Calculated properties

CoZnTe2 (P-3m1), -1.5% [11-20] uniaxial strain by RPBE -> density of states within about 0.2 eV of the Fermi energy 0.742 states/eV per atom, mean carrier speed at the Fermi energy 4.007 10⁵ m/s, elastic strain energy 1.172 meV atom⁻¹, uniaxial normal stress (compression negative) -1.153 GPa
Pb2ZrTaO6 (P4/mmm), at 12 gigapascals by optB88-vdW -> density of states within about 0.2 eV of the Fermi energy 0.417 states/eV per atom